- substitutional Si on the C site near the SiO2/4H-SiC(11-20) interface, 0.3 Å into the 4H-SiC from interface 2, at a site bonded to 1 O + 3 Si: r2SCAN meta-GGA (remark: one site in one model; shallow levels aren't counted; includes a wider rearrangement of the stack; its depth differs with its charge) favoured charge state with the Fermi energy at the 4H-SiC VBM 2 e, equilibrium charge state at EF = EC in 4H-SiC 0.00 e
- the first transition state in the aqueous oxidation of the Si-H bond of SiH(GeH3)F-H (a cluster model of SiGe) by H2O2, 3 further explicit waters, etchant at 1 mol/L, multistep oxidation; at this point: Si-O forms and H transfer: ωB97M-V/SMD//B3LYP-D4 Wiberg bond order (WBO) of the silicon–hydrogen bond to the leaving group 0.90, charge of the central Si in Knizia's intrinsic atomic orbital scheme 0.94 e, charge of the departing H atom in the intrinsic atomic orbital basis -0.20 e, Wiberg bond index of the forming Si–O bond 0.36
- Ga2O3 with an amorphous structure, O atom (bonded to 3 Ga; 2.17 Å from the defect) at an O vacancy holding one H (charge +1; as H on metal; the missing O was bonded to 4 Ga; nearest metals Ga at 1.8 Å, Ga at 2.1 Å, Ga at 2.2 Å, Ga at 2.3 Å and Ga at 3.4 Å): r2SCAN meta-GGA (remark: not checked against measurements; a learned potential made the glass; without the cell's charged background, about 0.2 eV higher per unit of positive charge; with the core hole its sign may differ) initial-state contribution to the O 1s binding energy shift from the average over O atoms in the defect-free film -0.02 eV, initial-state O 1s core-level binding energy shift relative to the same atom in the defect-free structure 0.73 eV
- Cl-for-O substitution in amorphous Ga-Zn oxide with 1 Ga to every 5 Zn, O site, first coordination shell in the undefected structure: 2 Ga (1.82, 1.84 Å) + 1 Zn (1.98 Å): r2SCAN meta-GGA (remark: a learned potential made the glass; not checked against measurements; one site in one model; the ion has left its site, so it's more like an interstitial near a neutral vacancy) (+/-) level's depth below the conduction band minimum -0.05 eV
- clean (10-10) facet of GaN, etch step *Ga + *NH2 + HF(g) → *Ga-F + NH3(g) (HF turning NH2 into NH3; once the site has reacted with 2 HF), cell area 0.99 nm²: RPBE//r2SCAN+rVV10 (remark: not checked against measurements; a better way to the gas may need less) desorption energy E_des of the volatile product 0.92 eV
- InGaZnO4 in a low-density amorphous state at 5.53 g/cm³, O atom (bonded to 1 Ga and 2 Zn; to 1 Ga and 3 Zn without the defect; 2.88 Å from the defect) at an O vacancy (charge +2; the missing O was bonded to 1 Ga and 3 Zn; nearest metals Ga at 2.3 Å, Zn at 2.6 Å, Zn at 3.1 Å, Zn at 3.5 Å and Ga at 3.6 Å): LAK on r2SCAN geometries (remark: such values missed their lab check; a learned potential made the glass) ¹⁷O quadrupolar coupling constant C_Q 3.54 MHz
- bare C54-TiSi2(001), surface Si atom (bonded to 3 Si and 4 Ti, and to Al of the adsorbate; 0.6 Å below the adsorbate-free surface's top heavy atom) beside intact adsorbed AlMe2(OiPr), coverage 0.64 per nm²: r2SCAN+rVV10 (remark: the thin slab distorts; the surface is metastable, as it has a lower form; a bond of the surface opens) smallest bonded Si–Si distance 2.29 angstrom, longest Si-Si bond distance 2.37 angstrom, minimum bond distance r_min(Si–Ti) 2.52 angstrom, largest bond length d(Si–Ti) 2.88 angstrom, interatomic distance of the Si-Al bond (substrate to adsorbate) 2.60 angstrom
- the reaction CH3CH(CH3)NC(CH3)NC(CH2)CH3* → CH3CH(CH3)NC(CH3)NC(CH2)CH2* + H* on Cu(111): r2SCAN+rVV10//rev-vdW-DF2 (remark: the same calculation in rev-vdW-DF2 missed its lab check) Ea from the adsorbed reactant 1.03 eV
- (110) MgO/BeO superlattice in the rock-salt structure, alternating 2 and 1 cation layers, stress-free, space group P21/m: HSE06 on r2SCAN+rVV10 geometries (remark: not checked against measurements) calculated electronic band gap 6.48 eV
- amorphous multicomponent oxide with In, Ga and Zn cations in a mole ratio of 10:1:1, O atom (bonded to 4 In; 2.76 Å from the defect) at an O vacancy holding two H (charge +2; as one H on metal and a hydroxyl; the missing O was bonded to 4 In; nearest metals In at 2.1 Å, In at 2.2 Å, In at 2.3 Å, In at 2.3 Å and In at 3.4 Å): HSE06 on r2SCAN geometries (remark: such values missed their lab check; a learned potential made the glass) ¹⁷O quadrupolar coupling constant C_Q -3.02 MHz
- gas-phase DI channel e⁻ + TaF2(NH2) → 2e⁻ + TaF(NH2)⁺ + F: B2GP-PLYP-D3(BJ)//ωB97X-D3(BJ) (remark: not checked against measurements; a ground state's spin is unsure) thermochemical reaction threshold ΔE(0 K) 13.79 eV
- one added water molecule (whole or as two hydroxyls) in amorphous In-Zn oxide (In:Zn = 1:5), at a site beside a void where it rests at charge 0 as two hydroxyls, with O bonded to Zn at 2.03 Å, Zn at 2.07 Å, In at 2.19 Å, and O bonded to Zn at 1.96 Å, Zn at 1.96 Å, Fermi level at the conduction band minimum, against water vapour: HISS (remark: a learned potential made the glass; not checked against measurements, and a related check on crystals missed; without dispersion; one site in one model) defect formation energy E^f[X^q] for q = 0 -1.30 eV
- amorphous Ga-Zn oxide (Ga:Zn = 1:1), O atom (neighbours Ga at 1.89 Å (which has 4 O), Ga at 1.94 Å (5 O), Zn at 1.99 Å (3 O), Zn at 2.18 Å (4 O); 2.5 Å from the defect) at an O vacancy (charge 0; the missing O was bonded to 1 Ga and 3 Zn; nearest metals Zn at 1.5 Å, Ga at 1.7 Å, Zn at 1.8 Å, Zn at 2.5 Å and Ga at 3.3 Å): HSE06 ΔSCF on r2SCAN geometries (remark: not checked against measurements; a learned potential made the glass) O 1s binding energy relative to the average for oxygen in the defect-free film 0.24 eV
- elementary step Mo(C2H5)I3* + H* → MoI3* + C2H6* on Mo(110): optB88-vdW//rev-vdW-DF2 (remark: this method puts whole depositions too far uphill; a bond is so stretched that an adsorbate may be little more than its pieces) energy of reaction with all species adsorbed separately 0.23 eV
- MgCu2-type Al2Ca, r²SCAN geometry: LAK + Boltzmann transport with a constant mean free path (remark: not checked against measurements) transverse orbital magnetoresistance Δρ/ρ at Bλ = 100 T nm (averaged over three axes) 1.6 %, transverse orbital magnetoresistance Δρ/ρ at Bλ = 1000 T nm (averaged over three axes) 45 %, three-axis-averaged longitudinal orbital magnetoresistance at Bλ = 100 T·nm 0.70 %, three-axis-averaged longitudinal orbital magnetoresistance at Bλ = 1000 T·nm 13 %
- cubic diamond (C), substitutional Cl impurity, defect charge -1, spin moment 2 μB, concentration 1·10²⁰ cm⁻³, neglecting scattering by free electrons and holes: HSE06 (partly with r2SCAN force constants) + T-matrix and Boltzmann transport (remark: the same calculation in r2SCAN missed its lab check on dopants that give free carriers; leaves out scattering by the defect's spin or reorientation; from a small supercell, whose images affect the defect strongly) LTC at 300 K with the defect modelled solely by its mass difference ΔM 991 W/(m K), κL (300 K, defect IFC perturbation only) 791 W/(m K)
- gas-phase ion-pair formation e⁻ + SnCp(OH) → Sn(OH)⁺ + Cp⁻ + e⁻: CCSD(T)//ωB97X-D3(BJ) (remark: not checked against measurements) thermochemical reaction threshold ΔE(0 K) 7.65 eV
- cleavage of the Ge–Si bond by HF in water for the GeH(SiH3)(OH)-SiH3 cluster model of SiGe, 3 extra explicit H2O, [etchant] = 1 M, associative pathway: r2SCAN-D4/SMD//B3LYP-D4 (remark: this method missed its lab check; the change with temperature is unreliable; ωB97M-V's barriers for Ge and SiGe are far above those from measured etch rates) per-bond log10 TST rate (rate in s⁻¹) for 1 M etchant at T = 80 °C -10.5
- wurtzite-type Ga0.75Sc0.25N with gadolinium substituted on 2.08% of the cation sites, σ = 0, single SQS configuration, Ga35Sc12GdN48: r2SCAN+rVV10 (remark: not checked against measurements) electromechanical coupling factor kt² 7.8 %
- α-Al2O3 (R-3c, #167), Se at the O position, charge 0, atom: O with 4 Al at 1.82 to 2.13 Å, 2.7 Å from the defect: r2SCAN meta-GGA net Bader charge on O in the ground state -1.67 e, change in O Bader charge relative to the perfect crystal 0.00 e
- reaction Rh(C2H4)2(Cp)* → Rh(C2H4)(Cp)* + C2H4* on Rh(111) precovered with 5.7 NH per nm², supercell area of 1.57 nm²: rev-vdW-DF2 (remark: this method missed its lab check on clean surfaces' barriers) Ea from the adsorbed reactant 1.62 eV, ETS relative to the gas-phase reactant 0.76 eV
- amorphous multicomponent oxide with In, Ga and Zn cations in a mole ratio of 1:3:2, Zn atom (neighbours O at 1.96, 2.04, 2.13, 2.19 and 2.29 Å; nearest metal Zn at 2.77 Å; 4.29 Å from the defect) at interstitial H (charge 0; as H on metal; nearest metals Zn at 1.7 Å, Ga at 2.8 Å, Ga at 2.8 Å, Zn at 3.0 Å and Zn at 3.1 Å): LAK on r2SCAN geometries (remark: a learned potential made the glass; the structure isn't a minimum in HSE06; this form is never the stable one in HSE06) Ns↑ − Ns↓ in the atom's PAW sphere 0.000 electrons, l = 1 projected spin population in the atom's PAW augmentation sphere 0.002 electrons, local d spin magnetization in the PAW sphere 0.007 electrons
- amorphous SiO2 slab bearing 4.1 OH per square nanometer of surface, band of the umbrella of CH3 bonded to Si (mixed with the rock of CH3 bonded to N; 2 modes per cell) at the reacting site before the step O-H* + O-SiMe2(NMe2)* → (O)2SiMe2* + HNMe2 (earlier: SiMe2(NMe2)2 binds at O-H and loses NMe2 as HNMe2), 1.5 nm² surface cell: r2SCAN+rVV10 (remark: one small patch, and a learned potential made the glass) contribution of the assigned motion to the band 69 %
- Al(CH3)F2 on Al-terminated Al3Ta(110): detailed balance with unit sticking on RPBE//rev-vdW-DF2 (remark: the same calculation in rev-vdW-DF2 missed its lab check on binding energies) log10 k_des(200 °C) in s⁻¹ 2.8, log10 k_des(300 °C) in s⁻¹ 5.3, log10 k_des(400 °C) in s⁻¹ 7.0
- substitutional Pt at the Ir site 0.8 Å below the Si-terminated IrSi(011) surface, axis convention b < a < c: rev-vdW-DF2 Pt height above the topmost atoms of the clean surface -0.66 angstrom, Pt offset from the lattice site 0.21 angstrom, distance from the platinum atom to its nearest silicon neighbor 2.41 angstrom, distance from the platinum atom to its nearest iridium neighbor 2.81 angstrom, q_Bader(Pt) -0.95 e, maximum host-atom displacement Δr_max 0.13 angstrom
- lutetium–osmium neutral-atom pair in isolation, lowest-energy state found, ratio of the interatomic potential to the unscreened nuclear repulsion: scalar-relativistic r2SCAN (remark: not checked against measurements) V(r)/[Z₁Z₂e²/(4πε₀r)] at a separation of 0.45 Å 0.0414, V(r)/[Z₁Z₂e²/(4πε₀r)] at a separation of 0.5 Å 0.0323, V(r)/[Z₁Z₂e²/(4πε₀r)] at a separation of 0.6 Å 0.0197, V(r)/[Z₁Z₂e²/(4πε₀r)] at a separation of 0.7 Å 0.0123, V(r)/[Z₁Z₂e²/(4πε₀r)] at a separation of 0.8 Å 0.00790, V(r)/[Z₁Z₂e²/(4πε₀r)] at a separation of 0.9 Å 0.00511
- Si(111) with a full layer of H, one on each top Si atom, etch step (*Si)3SiH + HF(g) + H2O(g) → (*Si)3SiF + H2(g) + H2O(g) (HF replacing H, with H2O as the proton's relay), 1.15 nm² supercell: transition-state theory on HSE06-D3(BJ)//r2SCAN+rVV10 (remark: r2SCAN+rVV10 missed its lab check on barriers) log10 of the rate constant (s⁻¹) from the adsorbed state at 25 °C -10.1, log10 of the rate constant (s⁻¹) from the adsorbed state at 250 °C -1.3, log10 of the rate constant (s⁻¹) from the adsorbed state at 600 °C 3.2
- B-Ta2O5 (C2/c, #15), Cr at an interstitial site: G₀W₀@r2SCAN + r2SCAN relaxation energies (remark: a lower state may be missing; less sure for a partly filled d or f shell; a charge may not be stable; the host's gap is unsure; not converged with the cell's size; not checked against measurements) (+/0) level relative to the valence band maximum 4.12 eV
- gaseous CrF2, name: chromium difluoride: ωB97M-V//ωB97X-D3(BJ) positive-ion energy change on relaxing from the neutral's geometry -0.36 eV, ΔE for anion relaxation from the neutral equilibrium structure -0.50 eV
- Co(PF3)3 on Si-terminated CoSi2(111): RPBE//rev-vdW-DF2 (remark: the same calculation in rev-vdW-DF2 missed its lab check) energy of formation from Co(s), HF(g), PH3(g) and H2(g) -4.08 eV
- interstitial H near the interface of orthorhombic Hf0.5Zr0.5O2(100) on amorphous SiO2, 4.1 Å into the orthorhombic Hf0.5Zr0.5O2 from interface 1, bonded to 1 O at charge +1, bonded to 1 Hf + 1 Zr at charge -1, Fermi level at the VBM of orthorhombic Hf0.5Zr0.5O2, against H2 molecules: HSE06 hybrid DFT (remark: one site in one model; the H stays a proton, with its electrons on the stack's own atoms; not checked against measurements) E^f (q = 0) 2.44 eV
- (0001)-oriented β-Si3N4 with 6.0 NH2 and 6.0 NH surface species per nm², band of the symmetric C-H stretch of CH2 bonded to C and Si (one mode per cell) at the reacting site after the step N-H* + Si(nPr)Cl3 → N-Si(nPr)Cl2* + HCl, 1.5 nm² surface cell: DFT (PBEsol) (remark: not checked against measurements; the product may have lower forms) surface-normal component of the infrared intensity per cell 0.0 km/mol